DFT results

r2SCAN with HSE06 band edges run on TaPt3 on 6H-SiC (000-1) (remark: this method failed its lab check) finished: electron barrier height = 0.83 eV, hole barrier height = 2.08 eV
r2SCAN with hybrid band edges run on SiGe with an a-B0.8Si0.2O1.6 overlayer (remark: a learned potential made the glass; this method failed its lab check) finished: conduction band offset (CBO, the insulator relative to the semiconductor) = 3.948 eV, valence band offset (VBO, hole barrier) = 5.555 eV